DFT results

CoGa2Al6 (space group P-62m) was studied in DFT (r2SCAN), where its enthalpy of formation equals -0.13 eV atom⁻¹.
RhNiAl2 (space group P4/mmm) was studied in DFT (PBEsol), where its enthalpy of formation equals -0.83 eV atom⁻¹.
CaNi4Sn6 (space group I-42m) was studied in DFT (PBEsol), where its enthalpy of formation equals -0.33 eV atom⁻¹.
Within MACE-MPA-0 (machine-learned potential), Sc5CO5 (space group C2/m) is found to have an enthalpy of formation of -2.96 eV atom⁻¹.
Within TM, Mg2NiPdO6 (space group R3) is found to have an enthalpy of formation of -1.54 eV atom⁻¹.
Within DFT (PBEsol), Bi3InTe6 (space group Cmc2_1) is found to have an enthalpy of formation of -0.13 eV atom⁻¹.
Sr2Ca2Mg (space group I4/mmm) was studied in hybrid DFT (HSE06) (remark: doubtful: it includes the strain energy of another functional's geometry), where its enthalpy of formation equals 0.00 eV atom⁻¹.
A 2D sheet of tantalum(IV) selenide (space group R-3m) (1-layer) was studied in SevenNet-l3i5 (machine-learned potential) (remark: doubtful: it includes the strain energy of another functional's geometry), where its enthalpy of formation equals -0.78 eV atom⁻¹.
Within DFT (PBEsol), SrSn2Te3 (space group C2/m) (remark: doubtful: it relaxed to a cell whose proportions differ from the given one's by over 8%) is found to have an enthalpy of formation of -0.74 eV atom⁻¹.
Within DFT (PBEsol), Ag2ClBr (space group I-42d) is found to have an enthalpy of formation of -0.38 eV atom⁻¹.
Within r2SCAN+D3(BJ), a 2D sheet of Hf4ZrS5Se5 (space group Cm) (1-layer) is found to have an enthalpy of formation of -1.64 eV atom⁻¹.
CeAgSi2 (space group Cmcm) was studied in DFT (PBEsol), where its enthalpy of formation equals -0.54 eV atom⁻¹.
Within hybrid DFT (HSE06), Ag2ZnF5 (space group Cmcm) (remark: doubtful: it includes the strain energy of another functional's geometry) is found to have an enthalpy of formation of -1.52 eV atom⁻¹.
Within DFT (LDA), a 2D sheet of nickel monoselenide (space group P-3m1) (1-layer) is found to have an enthalpy of formation of -0.16 eV atom⁻¹.
Within hybrid DFT (HSE06), Pt2Zn4AlSi (space group P-6m2) (remark: doubtful: it includes the strain energy of another functional's geometry) is found to have an enthalpy of formation of -0.56 eV atom⁻¹.
CuAg3N4C4O4 (space group P-1) was studied in rev-vdW-DF2, where its enthalpy of formation equals 0.31 eV atom⁻¹.
Within DFT (r2SCAN), Ag5Al (space group Cmmm) is found to have an enthalpy of formation of -0.02 eV atom⁻¹.
Rh3CoNi12 (space group P4/mmm) was studied in AM05 (remark: doubtful: it includes the strain energy of another functional's geometry), where its enthalpy of formation equals 0.05 eV atom⁻¹.
SbTeSe (space group C2/m) was studied in PET-OMAD-S (machine-learned potential), where its enthalpy of formation equals -0.13 eV atom⁻¹.
YFe2GeP (space group I4mm) was studied in DFT (PBEsol), where its enthalpy of formation equals -0.86 eV atom⁻¹.
Sc2Rh4ZnAgB (space group I4mm) was studied in MACE-MPA-0 (machine-learned potential), where its enthalpy of formation equals -0.64 eV atom⁻¹.
Cu4Hg2Si2Te5S3 (space group P1) was studied in PET-MAD-S 1.6+D3(BJ) (machine-learned potential), where its enthalpy of formation equals -0.25 eV atom⁻¹.
Within DFT (PBEsol), Ir4Pt4Cu3Ni3 (space group P1) is found to have an enthalpy of formation of 0.04 eV atom⁻¹.
Within DFT (r2SCAN), Mg4Hf4Sb3As (space group Amm2) is found to have an enthalpy of formation of -0.51 eV atom⁻¹.